Simulation summary

At the r2SCAN level, tetragonal cesium europium tantalum oxide (CsEuTa2O7) (P4/mmm) shows a net magnetic moment μ of 0.55 μB/atom.

At the HSE06 level, cubic cesium tantalum sulfide (Cs3TaS4) (I-43m) shows a net magnetic moment μ of 0.00 μB/atom.

At the PBE level, cubic zinc gold fluoride (ZnAuF3) (Pm-3m) shows a net magnetic moment μ of 0.00 μB/atom.

According to r2SCAN, orthorhombic intermetallic Na2Au (Pnma) has a net magnetic moment μ of 0.00 μB/atom.

According to r2SCAN, trigonal lithium rhodium sulfide (LiRh4S8) (P-3m1) has a net magnetic moment μ of 0.00 μB/atom.

According to r2SCAN+rVV10, SrGeTe3 (R-3) has a net magnetic moment μ of 0.00 μB/atom.

At the r2SCAN+rVV10 level, hexagonal intermetallic LiMgBi (P6_3mc) shows a net magnetic moment μ of 0.00 μB/atom.

According to r2SCAN+U, MnFeSiO4 (Pnma) has a net magnetic moment μ of 0.00 μB/atom.

At the PBE level, Ta3Co (I-42m) shows a net magnetic moment μ of 0.00 μB/atom.

At the r2SCAN level, rhombohedral TiNa2TeO6 (R-3) shows a net magnetic moment μ of 0.00 μB/atom.

At the r2SCAN+U level, monoclinic lanthanum bismuth nickel oxide (LaBiNi2O6) (Pc) shows a net magnetic moment μ of 0.00 μB/atom.

According to PBE, rhombohedral K2Sn2O3 (R-3m) has a net magnetic moment μ of 0.00 μB/atom.

At the r2SCAN level, orthorhombic samarium copper oxide (SmCuO3) (Pnma) (remark: 4f moments left out) shows a net magnetic moment μ of 0.00 μB/atom.

At the r2SCAN level, Th3Fe3Sb4 (I-43d) shows a net magnetic moment μ of 0.60 μB/atom.

At the r2SCAN level, cubic intermetallic Mg3ZrAu4 (Im-3m) shows a net magnetic moment μ of 0.00 μB/atom.

According to r2SCAN, ThMn3Al2 (P6/mmm) has a net magnetic moment μ of 0.00 μB/atom.

According to r2SCAN+D4, Sb2O3 (Pccn) has a net magnetic moment μ of 0.00 μB/atom.

At the r2SCAN level, orthorhombic potassium manganese telluride (K2MnTe2) (Ibam) shows a net magnetic moment μ of 0.00 μB/atom.

At the PBE level, NaLa2Ni2N3 (I4/mmm) shows a net magnetic moment μ of 0.00 μB/atom.

At the r2SCAN level, tetragonal rhenium manganese boride (Re2MnB2) (P4/mbm) shows a net magnetic moment μ of 0.00 μB/atom.

At the r2SCAN level, ZrAl (R-3m) shows a net magnetic moment μ of 0.00 μB/atom.

According to r2SCAN, CaAg2 (P6/mmm) has a net magnetic moment μ of 0.00 μB/atom.

According to r2SCAN, hexagonal intermetallic ScCd3 (P6_3/mmc) has a net magnetic moment μ of 0.00 μB/atom.

According to r2SCAN+U, tetragonal calcium cobalt iron oxide (Ca3CoFe4O12) (I4_1/acd) has a net magnetic moment μ of 0.15 μB/atom.

At the r2SCAN level, triclinic manganese zirconium tungsten iodide (Mn2ZrW2I14) (P1) shows a net magnetic moment μ of 0.00 μB/atom.

According to r2SCAN, monoclinic lithium calcium manganese nitride (Li5Ca3MnN6) (P2_1/m) has a net magnetic moment μ of 0.00 μB/atom.

According to r2SCAN, cubic SnS2 (tin disulfide) (Fd-3m) has a net magnetic moment μ of 0.00 μB/atom.

According to r2SCAN+rVV10, cubic RbSbBr6 (F-43m) has a net magnetic moment μ of 0.00 μB/atom.

At the r2SCAN level, tetragonal intermetallic Sc2FeRu (I4/mmm) shows a net magnetic moment μ of 0.00 μB/atom.

At the PBE level, orthorhombic NdTeI (Pmmn) (remark: 4f moments left out) shows a net magnetic moment μ of 0.00 μB/atom.

According to r2SCAN+rVV10, tetragonal copper gold tantalum telluride (CuAu2TaTe4) (P-42m) has a net magnetic moment μ of 0.00 μB/atom.

According to r2SCAN+D4, hexagonal tungsten molybdenum selenide (WMo2Se6) (P-62m) has a net magnetic moment μ of 0.00 μB/atom.